DFT results

* VNi2Al (P4/mmm), (001)-plane biaxial strain: +2%: DFT-PBEsol N(E) within ~0.2 eV of EF 0.949 states/eV per atom, mean Fermi velocity ⟨vF⟩ 3.256 10⁵ m/s, E(ε) − E(0) 3.801 meV per atom, mean in-plane stress (negative in compression) 2.820 GPa
* Mn2SnGe (I4mm), (001)-plane biaxial strain: +1%: r²SCAN+SOC N(E) within ~0.2 eV of EF 0.678 states/eV per atom, mean Fermi velocity ⟨vF⟩ 1.302 10⁵ m/s, E(ε) − E(0) 2.475 meV per atom, mean in-plane stress (negative in compression) 2.562 GPa
* W2HfS2Se2Te2 (P3m1): HLE17 N(E) within ~0.2 eV of EF 0.421 states/eV per atom
* Y3Fe2Au (P4/mmm): DFT-PBEsol (remark: doubtful: the cell's symmetry or starting geometry may have kept it from a lower structure) N(E) within ~0.2 eV of EF 0.926 states/eV per atom, spin polarization P close to the Fermi level -34.37 %, isotropic shear modulus μ (Hill approximation) 25.47 GPa, E_Hill 66.84 GPa, elastic stiffness coefficient c11 84.89 GPa, elastic stiffness coefficient c12 22.25 GPa
* WIrO4 (Cmmm), (100)-plane biaxial strain: -1%: DFT (r2SCAN) N(E) within ~0.2 eV of EF 0.226 states/eV per atom, E(ε) − E(0) 4.738 meV per atom, mean in-plane stress (negative in compression) -6.571 GPa
* LiRhCo2C (P4/mmm): PBEsol+SOC N(E) within ~0.2 eV of EF 0.946 states/eV per atom, max. atomic spin moment ms 0.910 Bohr magnetons, magnitude of the largest atomic orbital magnetic moment 0.030 Bohr magnetons
* In2B2PAsSb2 (Amm2): MS1 N(E) within ~0.2 eV of EF 0.431 states/eV per atom
* Ga2AlAs3 (F222), at the lattice parameters of Ga2AlSb3: r²SCAN-L N(E) within ~0.2 eV of EF 0.404 states/eV per atom
* Ba4Al (I4/m), at the lattice parameters of Ba4Ga: DFT-PBEsol N(E) within ~0.2 eV of EF 0.981 states/eV per atom, isotropic shear modulus μ (Hill approximation) 8.49 GPa, E_Hill 20.79 GPa, elastic stiffness coefficient c11 17.95 GPa, elastic stiffness coefficient c12 8.74 GPa, elastic stiffness coefficient c13 7.56 GPa
* Cd6Si2NF (Fm-3m): HLE17 N(E) within ~0.2 eV of EF 0.355 states/eV per atom
* CrReO6 (P4/mmm): DFT (r2SCAN) N(E) within ~0.2 eV of EF 0.294 states/eV per atom
* Mo2Si (P-31m), (0001) biaxial strain, ε∥ = +1.5%, ε⊥ = 0: DFT (r2SCAN) N(E) within ~0.2 eV of EF 0.443 states/eV per atom, E(ε) − E(0) 7.570 meV per atom, mean in-plane stress (negative in compression) 4.681 GPa